formula & space group & case & theory & V$_{rel}$ (q = 0) [Å^3] & minimum dE_f/dε over defect orientations for biaxial tensile strain in the (001) plane, charge state 0 [meV/%] & biaxial strain coefficient of the defect formation energy ((001) plane, tensile positive), highest value over all orientations, charge state 0 [meV/%] & rate of change of the formation energy with uniaxial-stress tensile strain along [110], q = 0, lowest value over orientations [meV/%] & highest slope of formation energy vs. tensile strain among defect orientations, uniaxial stress along [110], charge 0 [meV/%] \\
\hline
zinc-blende GaAs & F-43m & S on As's site next to Si on As's site, in its lowest form at each charge & DD-r2SCAN & -3.7 & 18 & 24 & 8 & 12 \\